DFT results

rev-vdW-DF2 gives Ru(C2H5)F4* + H* → RuF4* + C2H6* on Ru(0001) (remark: this method missed its lab check; only an estimate, as no saddle converged) an ETS − EIS, with the reactants adsorbed separately as the initial state of 1.01 eV.
RPBE//rev-vdW-DF2 predicts that the reaction HCOOH* + Br* → HCOO* + HBr* on Mo(321) has an ETS − EIS, with the reactants adsorbed separately as the initial state of 1.40 eV.